Computed values

We ran unimolecular rate theory on CCSD(T)//PBE0-D3(BJ) on gaseous Ru(EtCp)2 (10 Pa in 100 Pa of N2) (remark: the same calculation in ωB97M-V missed its lab check on main-group rates) and found that its log10 of an upper bound on the total one-step unimolecular decomposition rate in s⁻¹ at 100 °C is -27.8, its log10 of an upper bound on the total one-step unimolecular decomposition rate in s⁻¹ at 200 °C is -17.8, its log10 of an upper bound on the total one-step unimolecular decomposition rate in s⁻¹ at 300 °C is -11.2, its log10 of an upper bound on the total one-step unimolecular decomposition rate in s⁻¹ at 400 °C is -6.6 and its temperature for an upper-limit total one-step unimolecular decomposition rate of 0.01 s⁻¹ is 540 °C.

When gaseous CH2CCO (10 Pa in 100 Pa of N2) is calculated with unimolecular rate theory on PBE0-D3(BJ) (remark: the same calculation in ωB97M-V missed its lab check on main-group rates; faster routes may be missing), the log10 of an upper bound on the total one-step unimolecular decomposition rate in s⁻¹ at 100 °C is -17.1, the log10 of an upper bound on the total one-step unimolecular decomposition rate in s⁻¹ at 200 °C is -10.7, the log10 of an upper bound on the total one-step unimolecular decomposition rate in s⁻¹ at 300 °C is -6.6, the log10 of an upper bound on the total one-step unimolecular decomposition rate in s⁻¹ at 400 °C is -3.8 and the temperature for an upper-limit total one-step unimolecular decomposition rate of 0.01 s⁻¹ is 490 °C.

We ran unimolecular rate theory on ωB97M-V//PBE0-D3(BJ) on gaseous RuH2(PF3)4 (10 Pa in 100 Pa of N2) (remark: this method missed its lab check on main-group rates) and found that its log10 of an upper bound on the total one-step unimolecular decomposition rate in s⁻¹ at 100 °C is -6.3, its log10 of an upper bound on the total one-step unimolecular decomposition rate in s⁻¹ at 200 °C is -1.0, its log10 of an upper bound on the total one-step unimolecular decomposition rate in s⁻¹ at 300 °C is 2.5, its log10 of an upper bound on the total one-step unimolecular decomposition rate in s⁻¹ at 400 °C is 5.0 and its temperature for an upper-limit total one-step unimolecular decomposition rate of 0.01 s⁻¹ is 175 °C.

When gaseous W(C6H6)2 (10 Pa in 100 Pa of N2) is calculated with unimolecular rate theory on r²SCAN-D4//PBE0-D3(BJ) (remark: the same calculation in ωB97M-V missed its lab check on main-group rates; the fastest channel needs a change of spin, so may be far slower; a ground state's spin is unsure), the log10 of an upper bound on the total one-step unimolecular decomposition rate in s⁻¹ at 100 °C is -33.9, the log10 of an upper bound on the total one-step unimolecular decomposition rate in s⁻¹ at 200 °C is -22.5, the log10 of an upper bound on the total one-step unimolecular decomposition rate in s⁻¹ at 300 °C is -15.1, the log10 of an upper bound on the total one-step unimolecular decomposition rate in s⁻¹ at 400 °C is -10.0 and the temperature for an upper-limit total one-step unimolecular decomposition rate of 0.01 s⁻¹ is 650 °C.